Calculated properties

MgN4Sc2Ta [No. 10], V_N^× (next to 2 Mg, 3 Sc and 1 Ta), 32-atom cell | HISS | density of states within about 0.4 eV of the Fermi energy 0.157 states/eV per atom
ordered KSbSe0.5Te1.5 [No. 1], H_i^×, 32-atom cell, from the pure elements | MS1 (remark: doubtful: it includes the strain energy of another functional's geometry) | formation energy E_f 0.98 eV
La2O5Si [No. 14], Ca_La (8-fold site), 1 in 8 | r2SCAN meta-GGA | energy of substitution 4.24 eV
HgGaAlS3Se [P1], neutral Se-on-Hg antisite, 35-atom cell, from the pure elements | r2SCAN+rVV10 | formation energy E_f 2.04 eV
NdSF [P4/nmm], (001) surface, 20.4 Å film | r2SCAN meta-GGA | surface energy γ 0.57 J/m2
LaNi4Y2Zn2 [No. 12], Ti_Y, 1 in 8 | MACE-MPA-0 (machine-learned potential) | energy of substitution 0.90 eV
ordered SrMgSi0.5Ge0.5 [No. 99], V_Sr^× (next to 4 Ge, 4 Mg and 1 Si), 24-atom cell | AM05 | density of states within about 0.4 eV of the Fermi energy 0.356 states/eV per atom
BGaIn2P4 [No. 25] | PET-OMAD-S (machine-learned potential) | V/N 20.0 Å³ per atom
I3Sc [No. 148], 2D slab, 1 layer | rVV10 | cleavage energy Ecl 0.27 J/m2
AlGeW [No. 107] | DFT-LDA | density of states within about 0.4 eV of the Fermi energy 0.465 states/eV per atom
AuCa2Pt [No. 123] | DFT (PBEsol) | stiffness matrix element C33 93.02 GPa | stiffness matrix element C44 34.51 GPa | νH 0.309 | longitudinal acoustic velocity (polycrystalline average) 3.400 km/s | transverse wave speed cT in a polycrystalline solid 1.787 km/s | Debye temperature ΘD from the average sound velocity 213.9 K
AgCuInPd2 [No. 160], V_Ag^×, 35-atom cell, from the pure elements | optPBE-vdW (remark: doubtful: it includes the strain energy of another functional's geometry) | formation energy E_f 1.00 eV